Calculations on Cd replacing Pd in PtPd$_{6}$Ag in Fm-3m (1 out of 24) with SevenNet-l3i5 (machine-learned potential) yield a substitution energy of -0.90 eV.
Calculations on the (11-20) face of In$_{2}$Ga$_{2}$PSb$_{3}$ in R-3m (7.9-Å-thick slab) with DFT (PBEsol) yield a calculated bandgap energy of 0.00 eV.